{"compound": "monoclinic HfO2 with a fluorinated (001) face carrying bridging fluorine at an areal density of 7.6 nm⁻²", "system": "surface O atom (bonded to 2 Hf, and to Cl of the adsorbate; 0.2 Å below the adsorbate-free surface's top heavy atom) beside reacted ClF3 (split into ClF2 (on O) and F (on Hf)), adsorbed at an areal density of 0.95/nm²", "method": "PBEsol ΔSCF on r2SCAN+rVV10 geometries", "remark": "its lab check passed, but had no case like this; one of several forms of this termination; the surface is metastable, as it has a lower form; other products may be lower", "binding energy Eb of the oxygen 1s level with respect to the vacuum level of the surface without adsorbates (calibrated to one measured line) [eV]": 537.09, "oxygen 1s core-electron binding energy shift (ΔCEBE) from the same level in the substrate [eV]": 0.57}
{"compound": "SiO2 (amorphous, Si-CH3 coverage 4.1 nm⁻²)", "system": "surface O atom (bonded to Si, and to N of the adsorbate; 1.6 Å below the adsorbate-free surface's top heavy atom) beside adsorbed atomic N, adsorbed at an areal density of 0.69/nm²", "method": "PBEsol ΔSCF on r2SCAN+rVV10 geometries", "remark": "its lab check passed, but had no case like this; one small patch, and a learned potential made the glass; at best metastable, as a reacted form is lower; a bond of the surface opens", "binding energy Eb of the oxygen 1s level with respect to the vacuum level of the surface without adsorbates (calibrated to one measured line) [eV]": 537.99, "oxygen 1s core-electron binding energy shift (ΔCEBE) from the same level in the substrate [eV]": 0.68}